Calculated properties

Within r2SCAN molecular dynamics, one impact of a neutral 12 eV H atom on bare Si(100), with buckled dimers (p(2×2)) (incident along the normal, on a line that passes 1.79 Å from Si at the top and 0.84 Å from Si 1.4 Å below the top, slab at 0 K, depths below the host's highest atom, negative above it) (remark: one trajectory, not a mean) is found to have an instantaneous separation r between the projectile and its nearest neighbour at 7.4 fs of 1.07 angstrom, an instantaneous separation r between the projectile and its nearest neighbour at 8 fs of 1.13 angstrom, an instantaneous separation r between the projectile and its nearest neighbour at 17.2 fs of 1.93 angstrom, an instantaneous separation r between the projectile and its nearest neighbour at 26.5 fs of 1.50 angstrom, an instantaneous separation r between the projectile and its nearest neighbour at 34.7 fs of 1.10 angstrom and an instantaneous separation r between the projectile and its nearest neighbour at 44.3 fs of 3.08 angstrom.